Simulation summary

- V₄CuO₁₁ in Cm: r2SCAN magnetic moment per atom 0.06 μB/atom
- Ti₂VO₇P in P1: r²SCAN+U magnetic moment per atom 0.00 μB/atom